DFT (PBE) predicts that orthorhombic TiIrSi2 [#26] (remark: doubtful: it includes the strain energy of another functional's geometry) has an energy of formation of -0.51 eV/atom.

SevenNet-l3i5 (machine-learned potential) gives rhombohedral NaAgBi2O6 [#146] an energy of formation of -0.88 eV/atom.

WC gives monoclinic Sc3In2N5 [#12] (remark: doubtful: it includes the strain energy of another functional's geometry) an energy of formation of -1.37 eV/atom.

DFT (PBEsol) gives orthorhombic W2MoS6O3 [#65] an energy of formation of -0.75 eV/atom.